Formula, Space group, Case, Theory, Remark, Result
SrSiN2, P2_1/c, positive charge carriers (holes), r2SCAN+SOC, -, Seebeck coefficient at 300 K and a carrier concentration of 1e+18 cm⁻³ 565 μV/K; Seebeck coefficient at 300 K and a carrier concentration of 1e+19 cm⁻³ 368 μV/K; Seebeck coefficient at 300 K and a carrier concentration of 1e+20 cm⁻³ 187 μV/K; Seebeck coefficient at 300 K and a carrier concentration of 1e+21 cm⁻³ 79 μV/K
LiSrTa2O6(OH), Ama2, electrons, r2SCAN+SOC, -, Seebeck coefficient at 300 K and a carrier concentration of 1e+18 cm⁻³ -479 μV/K; Seebeck coefficient at 300 K and a carrier concentration of 1e+19 cm⁻³ -281 μV/K; Seebeck coefficient at 300 K and a carrier concentration of 1e+20 cm⁻³ -92 μV/K; Seebeck coefficient at 300 K and a carrier concentration of 1e+21 cm⁻³ -22 μV/K
BaYCuTe2S, Cmcm, positive charge carriers (holes), HSE06+SOC, -, Seebeck coefficient at 300 K and a carrier concentration of 1e+18 cm⁻³ 406 μV/K; Seebeck coefficient at 300 K and a carrier concentration of 1e+19 cm⁻³ 223 μV/K; Seebeck coefficient at 300 K and a carrier concentration of 1e+20 cm⁻³ 111 μV/K; Seebeck coefficient at 300 K and a carrier concentration of 1e+21 cm⁻³ 27 μV/K
Cu3SbS4, Pmn2_1, electron transport, HSE06+SOC, -, Seebeck coefficient at 300 K and a carrier concentration of 1e+18 cm⁻³ -242 μV/K; Seebeck coefficient at 300 K and a carrier concentration of 1e+19 cm⁻³ -92 μV/K; Seebeck coefficient at 300 K and a carrier concentration of 1e+20 cm⁻³ -64 μV/K; Seebeck coefficient at 300 K and a carrier concentration of 1e+21 cm⁻³ -50 μV/K
ThOSe, P4/nmm, electrons, r2SCAN+SOC, -, Seebeck coefficient at 300 K and a carrier concentration of 1e+18 cm⁻³ -415 μV/K; Seebeck coefficient at 300 K and a carrier concentration of 1e+19 cm⁻³ -224 μV/K; Seebeck coefficient at 300 K and a carrier concentration of 1e+20 cm⁻³ -74 μV/K
BaAg2GeSe2S2, C2, holes, HSE06+SOC, -, Seebeck coefficient at 300 K and a carrier concentration of 1e+18 cm⁻³ 382 μV/K; Seebeck coefficient at 300 K and a carrier concentration of 1e+19 cm⁻³ 194 μV/K; Seebeck coefficient at 300 K and a carrier concentration of 1e+20 cm⁻³ 60 μV/K
Ruddlesden-Popper Sr2HfO4, I4/mmm, electrons, r2SCAN+SOC, -, Seebeck coefficient at 300 K and a carrier concentration of 1e+18 cm⁻³ -508 μV/K; Seebeck coefficient at 300 K and a carrier concentration of 1e+19 cm⁻³ -312 μV/K; Seebeck coefficient at 300 K and a carrier concentration of 1e+20 cm⁻³ -128 μV/K; Seebeck coefficient at 300 K and a carrier concentration of 1e+21 cm⁻³ -22 μV/K
hexagonal GaTe, -, electron transport, HSE06+SOC, -, Seebeck coefficient at 300 K and a carrier concentration of 1e+18 cm⁻³ -426 μV/K; Seebeck coefficient at 300 K and a carrier concentration of 1e+19 cm⁻³ -234 μV/K; Seebeck coefficient at 300 K and a carrier concentration of 1e+20 cm⁻³ -83 μV/K
CaMgSi, Pnma, electron transport, r2SCAN+SOC, "The undoped crystal's own electrons and holes change the coefficient by 10 μV/K or more up to 10¹⁸ per cm³ at 300 K, up to 10²⁰ at 600 K and up to 10²⁰ at 900 K, and the second set's often at heavier doping and lower temperature too. Those values hang on the gap, and on giving electrons and holes the same relaxation time. r2SCAN usually makes a gap too narrow. HSE06 gives these bands a gap of 0.29 eV", Seebeck coefficient at 300 K and a carrier concentration of 1e+18 cm⁻³ -199 μV/K; Seebeck coefficient at 300 K and a carrier concentration of 1e+19 cm⁻³ -332 μV/K; Seebeck coefficient at 300 K and a carrier concentration of 1e+20 cm⁻³ -160 μV/K; Seebeck coefficient at 300 K and a carrier concentration of 1e+21 cm⁻³ -51 μV/K
Ba2LuBiO6, R-3, positive charge carriers (holes), r2SCAN+SOC, -, Seebeck coefficient at 300 K and a carrier concentration of 1e+18 cm⁻³ 737 μV/K; Seebeck coefficient at 300 K and a carrier concentration of 1e+19 cm⁻³ 539 μV/K; Seebeck coefficient at 300 K and a carrier concentration of 1e+20 cm⁻³ 344 μV/K; Seebeck coefficient at 300 K and a carrier concentration of 1e+21 cm⁻³ 162 μV/K
SrLaAgTe2S, Cmcm, positive charge carriers (holes), r2SCAN+SOC, -, Seebeck coefficient at 300 K and a carrier concentration of 1e+18 cm⁻³ 436 μV/K; Seebeck coefficient at 300 K and a carrier concentration of 1e+19 cm⁻³ 248 μV/K; Seebeck coefficient at 300 K and a carrier concentration of 1e+20 cm⁻³ 118 μV/K; Seebeck coefficient at 300 K and a carrier concentration of 1e+21 cm⁻³ 35 μV/K
Ag5InF8, C2/m, positive charge carriers (holes), r2SCAN+SOC, "The undoped crystal's own electrons and holes change the coefficient by 10 μV/K or more up to 10¹⁸ per cm³ at 600 K and up to 10²⁰ at 900 K, and the second set's often at heavier doping and lower temperature too. Those values, of which some even have their sign reversed, hang on the gap, and on giving electrons and holes the same relaxation time. r2SCAN usually makes a gap too narrow. HSE06 gives these bands a gap of 2.23 eV; The holes are so heavy that they may hop rather than move in bands, which the calculation assumes", Seebeck coefficient at 300 K and a carrier concentration of 1e+18 cm⁻³ 748 μV/K; Seebeck coefficient at 300 K and a carrier concentration of 1e+19 cm⁻³ 550 μV/K; Seebeck coefficient at 300 K and a carrier concentration of 1e+20 cm⁻³ 352 μV/K; Seebeck coefficient at 300 K and a carrier concentration of 1e+21 cm⁻³ 158 μV/K
Sb4O5Br2, P2_1/c, positive charge carriers (holes), r2SCAN+SOC, -, Seebeck coefficient at 300 K and a carrier concentration of 1e+18 cm⁻³ 459 μV/K; Seebeck coefficient at 300 K and a carrier concentration of 1e+19 cm⁻³ 269 μV/K; Seebeck coefficient at 300 K and a carrier concentration of 1e+20 cm⁻³ 136 μV/K; Seebeck coefficient at 300 K and a carrier concentration of 1e+21 cm⁻³ 63 μV/K
beta-AuSe, C2/m, holes, r2SCAN+SOC, "The undoped crystal's own electrons and holes change the coefficient by 10 μV/K or more up to 10²⁰ per cm³ at 300 K, up to 10²⁰ at 600 K and up to 10²⁰ at 900 K, and the second set's often at heavier doping and lower temperature too. Those values, of which some even have their sign reversed, hang on the overlap, and on giving electrons and holes the same relaxation time. r2SCAN can close a real gap. HSE06 gives these bands a gap of 0.15 eV", Seebeck coefficient at 300 K and a carrier concentration of 1e+18 cm⁻³ -24 μV/K; Seebeck coefficient at 300 K and a carrier concentration of 1e+19 cm⁻³ -14 μV/K; Seebeck coefficient at 300 K and a carrier concentration of 1e+20 cm⁻³ 62 μV/K; Seebeck coefficient at 300 K and a carrier concentration of 1e+21 cm⁻³ 38 μV/K
AgZn2GaSe4, Pm, positive charge carriers (holes), r2SCAN+SOC, "The undoped crystal's own electrons and holes change the coefficient by 10 μV/K or more up to 10¹⁹ per cm³ at 300 K, up to 10²⁰ at 600 K and up to 10²⁰ at 900 K, and the second set's often at heavier doping and lower temperature too. Those values, of which some even have their sign reversed, hang on the gap, and on giving electrons and holes the same relaxation time. r2SCAN usually makes a gap too narrow. HSE06 gives these bands a gap of 0.53 eV", Seebeck coefficient at 300 K and a carrier concentration of 1e+18 cm⁻³ -18 μV/K; Seebeck coefficient at 300 K and a carrier concentration of 1e+19 cm⁻³ 182 μV/K; Seebeck coefficient at 300 K and a carrier concentration of 1e+20 cm⁻³ 110 μV/K; Seebeck coefficient at 300 K and a carrier concentration of 1e+21 cm⁻³ 32 μV/K
Cs2SiP2, Ibam, electrons, r2SCAN+SOC, -, Seebeck coefficient at 300 K and a carrier concentration of 1e+18 cm⁻³ -615 μV/K; Seebeck coefficient at 300 K and a carrier concentration of 1e+19 cm⁻³ -417 μV/K; Seebeck coefficient at 300 K and a carrier concentration of 1e+20 cm⁻³ -226 μV/K; Seebeck coefficient at 300 K and a carrier concentration of 1e+21 cm⁻³ -77 μV/K